DFT results

Within r²SCAN, Sc4RhAgGa2 (R-3m) is found to have a magnitude of the Ga quadrupole coupling constant of 4.87 MHz and a highest pure quadrupole resonance frequency of gallium of 2.43 MHz.
Nb2IrB2 (Immm) was studied in r²SCAN, where its V/N equals 12.0 Å³/atom.